DFT results

## Co4TiZrSi4 (C2/m)
DFT-PBE results
density of states within about 0.2 eV of the Fermi level: 0.537 states/eV per atom

## BiTlSe2 (R-3m), pressure: 6 GPa
LAK results
mean electron mass: 0.15 electron masses

## SiC (R-3m), uniaxial strain ε = -1.6% along [11-20]
DFT-PBE results
energy relative to the unstrained cell: 3.963 meV/atom
uniaxial stress, positive in tension: -7.197 GPa

## greenockite (CdS), uniaxial strain ε = +3% along [11-20]
AM05 results
lowest optical phonon at the zone centre (negative if imaginary): 44.26 cm⁻¹

## AlGaMnTe4, two-dimensional (2D) nanosheet
DFT-PBEsol results
remark: doubtful: it includes the strain energy of another functional's geometry
energy of formation: -0.10 eV per atom

## PdIrSi (P-62m)
DFT-PBEsol results
density of states within about 0.2 eV of the Fermi level: 0.630 states/eV per atom

## ordered InSe0.5S0.5 (P21/m)
DFT (LDA) results
volume: 23.3 Å³ per atom

## InYAl2N4 (Cm)
PET-OMAD-S (machine-learned potential) results
bulk modulus: 142 GPa